DFT results

[LAK on r2SCAN geometries] a-InGaZnO₄ (cooling rate 270 K/ps), O atom (bonded to 1 In, 1 Ga and 1 Zn; 3.83 Å from the defect) (the higher in coupling of 2 such) at an O vacancy (charge +2; the missing O was bonded to 2 In and 1 Zn; nearest metals Zn at 2.0 Å, In at 2.5 Å, In at 2.6 Å, Zn at 2.8 Å and Zn at 3.0 Å) (remark: such values missed their lab check; a learned potential made the glass; includes a lasting rearrangement of the glass): ¹⁷O quadrupole coupling C_Q (eQV_zz/h) = 4.60 MHz